YSbSe₃ in R3m by r2SCAN+rVV10 → total magnetic moment per atom 0.00 Bohr magnetons per atom
SrMg₉Ga₃ intermetallic in C2/m, (0 1 0) surface plane by r2SCAN meta-GGA → r²SCAN adsorption energy E_ads of molecularly adsorbed H₂ -0.08 eV
Sr₃GeO₅ in I4/mcm by DD-r2SCANH with spin-orbit coupling → theoretical electronic band gap 5.88 eV
neodymium palladium silicide (NdPd₂Si) in Pnma by r2SCAN meta-GGA → volume per atom 18.5 Å³ per atom